Crystal  Space group  Method  Average volume per atom [Å3/atom]
NiCoSi4  R-3m  PET-OMat-S (machine-learned potential)  13